{"formula": "hexagonal gadolinium trihydride (GdH3)", "sg": "P63/mmc", "case": "+2% biaxial strain in the (0001) plane, other dimensions held", "xc": "r2SCAN", "total magnetic moment per atom [μ_B/atom]": 1.75}
{"formula": "monoclinic La2YAg3O6", "sg": "C2/m", "xc": "PBEsol", "remark": "doubtful", "direction-averaged hole mass m_h (harmonic mean) [m_e]": 2.666}
{"formula": "monoclinic Ca5P8", "sg": "C2/m", "case": "+2% biaxial strain in the (001) plane", "xc": "r2SCAN", "direction-averaged hole mass m_h (harmonic mean) [m_e]": 0.746, "ΔE vs. the undeformed cell [meV/atom]": 6.640, "mean in-plane normal stress in the tension-positive convention [GPa]": 2.357}
{"formula": "orthorhombic Nb11Ru", "sg": "Immm", "case": "-3% uniaxial strain along [010]", "xc": "MACE-MPA-0 (machine-learned potential)", "average volume per atom [Å^3/atom]": 17.5}
{"formula": "HfO2", "sg": "P3121", "xc": "PBEsol", "average electron effective mass [m_e]": 0.62}
{"formula": "cubic Nb15Al", "sg": "Pm-3m", "xc": "PBEsol", "DOS within ~0.4 eV of E_F [states/eV per atom]": 1.142}
{"formula": "CoNi3", "sg": "I4/mmm", "xc": "PBEsol", "transverse elastic wave velocity in the polycrystal [km s⁻¹]": 3.515, "Θ_D (elastic) [K]": 534.6}
{"formula": "InGaPSb", "sg": "Pmmm", "xc": "vdW-DF3-opt2", "DOS within ~0.2 eV of E_F [states/eV per atom]": 0.491, "⟨v_F⟩ [10⁵ m/s]": 8.084}
{"formula": "Magnéli phase V9O17", "case": "+0.75% biaxial strain in the (001) plane", "xc": "HSE06", "remark": "doubtful: the run may have ended in a false, metastable or unconverged electronic or spin state", "DOS within ~0.4 eV of E_F [states/eV per atom]": 0.081, "spin polarisation in the vicinity of the Fermi level [%]": 99.78, "highest spin magnetic moment among all atomic sites [μ_B]": 1.418}
{"formula": "orthorhombic Zr4MoCN4", "sg": "Imm2", "xc": "PBEsol", "DOS within ~0.2 eV of E_F [states/eV per atom]": 0.375}
{"formula": "rhombohedral ZrNbO4", "sg": "R-3m", "case": "+2% uniaxial strain along [0001]", "xc": "PBEsol", "DOS within ~0.2 eV of E_F [states/eV per atom]": 1.016, "ΔE vs. the undeformed cell [meV/atom]": 1.405, "tension-positive uniaxial stress [GPa]": 2.203}
{"formula": "rhombohedral Au3NbSeTe3", "sg": "R3m", "xc": "vdW-DF3-opt2", "average electron effective mass [m_e]": 0.51}